Computed values

r2SCAN ΔSCF on r2SCAN+rVV10 geometries predicts that a Ge atom (in F2Ge; bonded to 2 F, and to 2 O of the surface) of the adsorbed product of the step O-H* + O-GeF3* → (O)2GeF2* + HF (earlier: GeF4 binds at O-H and loses F as HF) on a-SiO2 functionalized with OH at 4.1 groups/nm² (coverage 0.69 × 10¹⁴ cm⁻²) (remark: not checked against measurements; one small patch, and a learned potential made the glass; the surface is metastable, as it has a lower form; a 3p hole stands in for the 3d one; the product may have lower forms) has an EB(Ge 3d5/2) − EB(Ge 3d5/2 of Ge bonded to 4 F in gas-phase GeF4) of -1.63 eV, a Ge 3d5/2 BE shift, initial-state part (reference: Ge bonded to 4 F in gas-phase GeF4) of -0.35 eV and a final-state contribution to the Ge 3d5/2 core-level shift relative to Ge bonded to 4 F in gas-phase GeF4 of -1.28 eV.